First-principles data

Compound  System  Method  E_mix (reference: SnPtS2Se2 and SnPtS2Te2 sheets of the same type) [meV per atom]
Pt2S4SeSn2Te3  sheet  PET-OMat-S (machine-learned potential)  2.586
Pt2S4Se3Sn2Te  sheet  PET-OMat-S (machine-learned potential)  3.695